First-principles data

- cubic Mg₃PBr₃ [Pm3̄m, #221]: r2SCAN energy of formation -1.36 eV per atom
- AgCuIn2Se3S [P1]: PBEsol energy of formation -0.41 eV per atom
- orthorhombic NbGe₂ [Fddd, #70]: HSE06 energy of formation -0.37 eV per atom [lab value: NbGe2 (P6222): formation enthalpy -20.8 kcal/mol (298 K)]
- monoclinic CuAl₂Se₃Br [Cm, #8]: PBEsol energy of formation -0.75 eV per atom
- orthorhombic YSc₃Ag₆ [Amm2, #38]: PET-MAD-S 1.6 (machine-learned potential) energy of formation -0.27 eV per atom
- rhombohedral Pb₄SSe₂Te [R3m, #160]: PET-MAD-S 1.6 (machine-learned potential) energy of formation -0.64 eV per atom
- hexagonal AuCu₆Si [P6̄m2, #187]: HSE06 (remark: doubtful: it includes the strain energy of another functional's geometry) energy of formation -0.04 eV per atom
- AlZnSn [P63mc]: AM05 energy of formation 0.17 eV per atom
- trigonal Ga₂Al₂AsN₃ [P3m1, #156]: PET-OMat-S (machine-learned potential) energy of formation -0.72 eV per atom
- rhombohedral KIrF₆ [R3̄m, #166]: WC energy of formation -1.92 eV per atom
- hexagonal HgZnSe₂ [P6₃mc, #186]: r2SCAN energy of formation -0.51 eV per atom
- tetragonal Mg₅Y [P4/mmm, #123]: r2SCAN+SOC energy of formation -0.05 eV per atom
- monoclinic InAlS₂ [C2/c, #15]: PBEsol energy of formation -0.81 eV per atom
- In3PBi2 [P3m1]: LDA energy of formation 0.03 eV per atom
- orthorhombic BaO₂ [Immm, #71]: PBEsol energy of formation -1.92 eV per atom [lab value: BaO2 (I4/mmm): formation enthalpy -634.3 kJ/mol (single crystal, 298 K)]
- Zr3WSi2 [Fmm2]: PBEsol energy of formation -0.66 eV per atom
- monoclinic CuBSe₂ [C2/m, #12]: optB88-vdW (remark: doubtful: it includes the strain energy of another functional's geometry) energy of formation -0.08 eV per atom
- tetragonal Sr₂CaMg₃ [P4/mmm, #123]: r2SCAN energy of formation -0.06 eV per atom
- hexagonal HfReSi [P6̄2m, #189]: PBEsol energy of formation -0.82 eV per atom
- tetragonal Ba₂Al₄Si₃Sn [P4̄m2, #115]: HSE06 energy of formation -0.23 eV per atom
- orthorhombic Au₂In [Cmcm, #63]: HSE06 energy of formation -0.13 eV per atom
- Mg2In2BrCl5 [I4/mmm]: GAM energy of formation -1.31 eV per atom
- monoclinic ScSb₃Se₄TeS [Pm, #6]: r2SCAN+D3(BJ)-ATM energy of formation -0.64 eV per atom
- tetragonal Rh₃AuAl₄ [P4/mmm, #123]: MS0 (remark: doubtful: it includes the strain energy of another functional's geometry) energy of formation -1.04 eV per atom
- orthorhombic BaO₃ [Aea2, #41]: optB88-vdW energy of formation -1.72 eV per atom
- tetragonal BaScAl [I4/mmm, #139]: HSE06 energy of formation -0.21 eV per atom
- trigonal BaSr₂O₃ [P3̄m1, #164]: PBEsol energy of formation -2.75 eV per atom
- K3VSe4 [I-43m]: PBEsol energy of formation -0.99 eV per atom
- rhombohedral GeSi₈C [R3m, #160]: rev-vdW-DF2 (remark: doubtful: it includes the strain energy of another functional's geometry) energy of formation 0.20 eV per atom
- orthorhombic SrPb₄Se₄S [Immm, #71]: r2SCAN+rVV10+SOC energy of formation -0.94 eV per atom
- tetragonal Fe₄Ni₅ [I4/mmm, #139]: LDA (remark: doubtful: it includes the strain energy of another functional's geometry) energy of formation 0.04 eV per atom
- orthorhombic Sn₂Si₃ [Imm2, #44]: PBEsol energy of formation 0.14 eV per atom